Calculated properties

Calculations on the F⁻ + SnF₂Cl dissociation channel of isolated SnF₃Cl⁻ with ωB97M-V//ωB97X-D3(BJ) (remark: not checked against measurements) yield a dissociation energy at 0 K of 3.74 eV.